CH3CH2OH* dissociation to CH3CH2O* + H* on CH2CHCHCH2/Mo(110) with 1.8 CH2CHCHCH2 species/nm², 1.12 nm² of surface per periodic cell
functional: RPBE//rev-vdW-DF2
remark: not checked against measurements; the layer has a lower arrangement that the search missed
reaction energy (each species adsorbed separately): -1.42 eV

clean (001) facet of β-Mo2N, etch step *NH2 + *NH → *N + NH3(g) (NH3 forming from NH2 and a neighbouring NH; once the site has reacted with 3 HBr), simulation cell with a 1.44 nm² cross-section parallel to the surface
functional: r2SCAN+rVV10
remark: not checked against measurements; its electronic state is in doubt; other bonds change too; r2SCAN+rVV10's magnetism here may be an artefact; the initial surface may have a lower form; the surface is metastable, as it has a lower form
reaction energy (to the separated products): 1.50 eV
reaction energy (to the adsorbed products, before desorption): 0.32 eV

H/Si(110) at a coverage of one H on every top-layer Si atom, etch step (*Si)(*SiH)2Si• + F2(g) → (*Si)(*SiH)2SiF + F(g) (the dangling bond taking F from F2), computational cell spanning 1.25 nm² in the surface plane
functional: rev-vdW-DF2//r2SCAN+rVV10
remark: not checked against measurements; other bonds change too
reaction energy (from the separated reactants to the separated products): -3.66 eV
reaction energy (from the separated reactants to the adsorbed products, before desorption): -7.46 eV
desorption energy of the gaseous product: 3.80 eV

elementary step N2O(ad) → NO(ad) + N(ad) on acac-modified Ru(0001) (ligand density 2.5 nm⁻²), 1.59 nm² cell, acac: acetylacetonate
functional: r2SCAN+rVV10//rev-vdW-DF2
remark: not checked against measurements
reaction energy (each species adsorbed separately): -1.64 eV

the reaction Co(CO)* → Co* + CO* on Si-terminated CoSi2(111)
functional: rev-vdW-DF2
remark: this method puts whole depositions too far uphill
reaction energy (each species adsorbed separately): 0.49 eV

α-cristobalite SiO2(101) with 4.9 single Si-OH groups per nm², etch step (*O)3Si(OH) + HF(g) + NH3(g) → (*O)3SiF + H2O(g) + NH3(g) (HF replacing OH, with NH3 as the proton's relay), simulation cell with a 1.63 nm² cross-section parallel to the surface
functional: ωB97M-V//r2SCAN+rVV10
remark: not checked against measurements
reaction energy (from the separated reactants to the separated products): -0.32 eV
reaction energy (from the separated reactants to the adsorbed products, before desorption): -1.26 eV
desorption energy of both gaseous products: 0.95 eV

non-crystalline La2O3, reaction La-O + HCl → La-Cl + H-O of one molecule with one La-O bond, single 2.33 Å bond picked for low TS energy, attacked La 5-fold coordinated by O, leaving O 3-fold coordinated by La with its other bonds at 104° and 141° to this one
functional: r2SCAN on r2SCAN+rVV10 geometries
remark: the same calculation in r2SCAN+rVV10 missed its lab check on reaction energies; a learned potential made the glass; other bonds change too; the search is unsure in glasses with a metal; the molecule falls apart with no barrier; the attacked bond doesn't fully break
reaction energy (from the free gas and the empty glass, negative if favourable): -2.55 eV

reaction Hf(MeCp)2(NH2)* → Hf(MeCp)(NH2)* + (MeCp)* on Hf/N-terminated HfN(100)
functional: rev-vdW-DF2
remark: this method puts whole depositions too far uphill
reaction energy (each species adsorbed separately): -0.49 eV

reaction Rh(C2H4)(Cp)* → Rh(C2H4)* + (Cp)* on Rh(100)
functional: optB88-vdW//rev-vdW-DF2
remark: this method puts whole depositions too far uphill; a bond is so stretched that an adsorbate may be little more than its pieces; a pose with a barely broken bond is lower
reaction energy (each species adsorbed separately): -0.39 eV

H-terminated Ge(100)-(2×1), one H per dimer atom, etch step I(g) → I (on its neighbour Ge), with the surface's Ge-Ge (the named bond) parted, and Ge-H formed (the first reaction of I• near the Ge-Ge dimer bond of (*Ge)2(*GeH)GeI), simulation cell with a 1.28 nm² cross-section parallel to the surface
functional: HSE06-D3(BJ)//r2SCAN+rVV10 with a ωB97M-V cluster correction
remark: not checked against measurements; its electronic state is in doubt; without the halogen atom's spin-orbit coupling
reaction energy (from the separated reactants to the product): -0.82 eV

dimerized Si0.5Ge0.5(100)-(2×1) with all dimer atoms singly capped by fluorine, etch step H(g) → H (on the site's neighbour Ge), with the surface's Ge-Ge parted (the first reaction of H• near the Ge-Ge back bond of (*Ge)(*Si)(*SiF)GeF), near the site: one Ge that starts bonded to Si at 2.37, Ge at 2.43, Ge at 2.45 and Ge at 2.45 Å, 1.22 nm² cell
functional: rev-vdW-DF2//r2SCAN+rVV10
remark: not checked against measurements; one random arrangement of the alloy
reaction energy (from the separated reactants to the product): -1.24 eV

cleavage of hydrogen from surface-bound CH3N, with CH2N and H both staying adsorbed, on NiAl(100) terminated by aluminum
functional: r2SCAN+rVV10//rev-vdW-DF2
remark: not checked against measurements
reaction energy (each species adsorbed separately): -0.11 eV

hydroxylated rutile-SnO2(110) carrying 4.7 terminal OH nm⁻² and 4.7 bridging OH nm⁻², reaction O-InCl2* + H2O → O-InCl(OH)* + HCl (co-reactant's ligand exchange; following O-H* + InCl3 → O-InCl2* + HCl; the grafted In is bonded to one O and one OH of the surface), cell cross-section 1.29 nm² parallel to the surface
functional: HSE06-D3(BJ)//r2SCAN+rVV10
remark: not checked against measurements; other bonds change too; sensitive to the slab's thickness
reaction energy (from the separated reactants to the separated products): 0.65 eV
desorption energy of the gaseous product: 0.45 eV

bare Pt(111), reaction F* + H* → HF (ligand's removal by adsorbed hydrogen; following HF → F* + H*), 1.07 nm² cell
functional: rev-vdW-DF2//r2SCAN+rVV10
remark: not checked against measurements; its electronic state is in doubt
reaction energy (to the separated products): -0.38 eV
reaction energy (to the adsorbed products, before desorption): -0.53 eV
desorption energy of the gaseous product: 0.15 eV

cleavage of iodine from surface-bound SiCl2I, with SiCl2 and I both staying adsorbed, on Mo5Si3(110) terminated by silicon
functional: optB88-vdW//rev-vdW-DF2
remark: not checked against measurements
reaction energy (each species adsorbed separately): -1.19 eV

AlH2(CH3)* → AlH(CH3)* + H* on Al/Cu-terminated η2-CuAl(001) (axes b < c < a)
functional: rev-vdW-DF2
remark: this method puts whole depositions too far uphill
reaction energy (each species adsorbed separately): 0.17 eV

CH3CHCH3* → CH3CCH3* + H* on the Ni/Si-terminated NiSi(010) surface (lattice parameters b < a < c)
functional: RPBE//rev-vdW-DF2
remark: not checked against measurements
reaction energy (each species adsorbed separately): 0.17 eV

NH3* dissociation to NH2* + H* on CO/Ir(111) with 7.8 CO species/nm², 1.03 nm² of surface per periodic cell
functional: r2SCAN+rVV10//rev-vdW-DF2
remark: not checked against measurements; the layer rearranges into a higher form than its reference, and a lower one may exist
reaction energy (each species adsorbed separately): 0.36 eV

bare Co(0001) surface, reaction InMe3 → InMe2* + Me* (dissociative adsorption), cell cross-section 0.84 nm² parallel to the surface
functional: RPBE//r2SCAN+rVV10
remark: not checked against measurements
reaction energy (from the separated reactants to the product): -0.83 eV
reaction energy (from the separated reactants to the product, at the best site found): -0.93 eV

amorphous GeSe, reaction Ge-Se + H2O → Ge-OH + H-Se of one molecule with one Ge-Se bond, at one 2.43 Å bond picked for a low transition state, with the attacked Ge bonded to 2 Se and 2 Ge, and the leaving Se to 2 Ge at an angle of 94° to the bond
functional: rev-vdW-DF2 on r2SCAN+rVV10 geometries
remark: the same calculation in r2SCAN+rVV10 missed its lab check on reaction energies; a learned potential made the glass
reaction energy (from the free gas and the empty glass, negative if favourable): 0.29 eV

SiICH3* dissociating to CH3* + SiI* on Si/Ti-terminated C54 TiSi2(131) in the a < b < c axis convention
functional: RPBE//rev-vdW-DF2
remark: not checked against measurements
reaction energy (each species adsorbed separately): -0.20 eV

non-crystalline HfAl2O5, reaction Al-O + HCl → Al-Cl + H-O of one molecule with one Al-O bond, single typical site, bond length 1.8 Å, target Al coordination: 5 O, leaving O coordination: 2 Al and 1 Hf, angles to the bond at O: 101°, 103°
functional: r2SCAN+rVV10
remark: this method missed its lab check on reaction energies; a learned potential made the glass; other bonds change too; the search is unsure in glasses with a metal; the molecule falls apart with no barrier; the attacked bond doesn't fully break; includes a lasting rearrangement of the glass
reaction energy (from the free gas and the empty glass, negative if favourable): 2.55 eV

bare W(110) surface, reaction Ti(NMe2)3* → Ti(NMe2)2* + NMe2* (further dissociation; following Ti(NMe2)4 → Ti(NMe2)3* + NMe2*; the grafted Ti is bonded to four W of the surface), cell cross-section 1.13 nm² parallel to the surface
functional: r2SCAN+rVV10
remark: not checked against measurements
reaction energy: -0.11 eV

elementary step SiH2Cl2* → SiHCl2* + H* on NbSi2(10-12) (Si termination) with CH3 pre-adsorbed at 7.8 per nm², 1.53 nm² of surface per periodic cell
functional: rev-vdW-DF2
remark: not checked against measurements; the surface itself rearranges; it may split as it lands; may include a further rebuilding of the surface
reaction energy (each species adsorbed separately): -0.45 eV

reaction SiH3Cl* → SiH3* + Cl* on Si-terminated MnP-type RhSi(011) (axes b < a < c) precovered with 8.8 Cl per nm², 1.58 nm² of surface per periodic cell
functional: r2SCAN+rVV10//rev-vdW-DF2
remark: not checked against measurements
reaction energy (each species adsorbed separately): -0.41 eV

CH3CH(ads) → CH3(ads) + CH(ads) on Mo/Si-terminated t-MoSi2(110)
functional: rev-vdW-DF2
remark: not checked against measurements
reaction energy (each species adsorbed separately): -0.46 eV

conversion of Al(N(CH3)2)2* and RuCl4* into Al(N(CH3)2)2Cl* and RuCl3* on aluminum/ruthenium-terminated RuAl(110)
functional: r2SCAN+rVV10//rev-vdW-DF2
remark: this method puts whole depositions too far uphill; the slab's lower magnetic state isn't used
reaction energy (each species adsorbed separately): -0.16 eV

β-Si3N4(0001) with 6.0 NH2 and 6.0 NH per nm², reaction N-TaCl4* + N2H4 → N-TaCl3(NHNH2)* + HCl (co-reactant's ligand exchange; following N-H* + TaCl5 → N-TaCl4* + HCl; the grafted Ta is bonded to one N of the surface; one surface proton has also moved), 1.50 nm² cell
functional: HSE06-D3(BJ)//r2SCAN+rVV10
remark: not checked against measurements; other bonds change too
reaction energy (from the separated reactants to the separated products): 1.26 eV
reaction energy (from the separated reactants to the adsorbed products, before desorption): 0.29 eV
desorption energy of the gaseous product: 0.97 eV

fluorinated α-Al2O3(0001), with 10.2 F per nm², ligand transfer F* + AlCl(CH3)2 → CH3* + AlFCl(CH3), which hands CH3 to a top Al atom (originally bonded to 2 O and 2 F; already with 2 CH3 in place of as many F), 1.37 nm² cell
functional: RPBE//r2SCAN+rVV10
remark: not checked against measurements; other bonds change too; the product has a lower form; the starting surface has a lower form
reaction energy (from the separated reactants to the separated products): 3.49 eV
desorption energy of the gaseous product: 1.08 eV

decomposition Si(CH3)2* → SiCH3* + CH3* on θ-CuAl2(101) with Al/Cu termination
functional: RPBE//rev-vdW-DF2
remark: not checked against measurements
reaction energy (each species adsorbed separately): 0.10 eV

reaction Ni(tmeda)Cl* → NiCl* + tmeda* on Al-terminated Ni2Al3(10-11), tmeda: tetramethylethylenediamine
functional: RPBE//rev-vdW-DF2
remark: this method puts whole depositions too far uphill
reaction energy (each species adsorbed separately): 0.17 eV

GaN(10-10), with one NH2 on each top Ga and one H on each top N, etch step *Ga + *NH2 + HCl(g) → *Ga-Cl + NH3(g) (HCl turning NH2 into NH3; once the site has reacted with 1 HCl), 0.99 nm² cell
functional: rev-vdW-DF2//r2SCAN+rVV10
remark: not checked against measurements; includes the relief of any strain from the step before; other bonds change too
reaction energy (from the separated reactants to the separated products): -0.52 eV